Compound; Symmetry; Case; Functional; Substitution energy [eV]
ordered Ag3In0.5Al0.5; No. 123; Pt on the Ag site (Pt_Ag) (next to 8 Ag, 2 Al and 2 In), 1 in 24; GGA-PBEsol; -0.7